Simulation summary

Q: What does PBEsol on HSE06 geometries give for Zn on Si's site in β-Si3N4 (P63/m) (charge 0, spin 1, about Cs symmetry)?
A: The sum of N atomic spin populations is 1.94 electrons, the sum of Si atomic spin populations is 0.02 electrons and the sum of Zn atomic spin populations is 0.04 electrons.